Pd3Zn4 (I4/mmm) by derived from the RPA on formation and cohesion (on PBEsol's orbitals) → compound formation energy per zinc atom in the random phase approximation -0.95 eV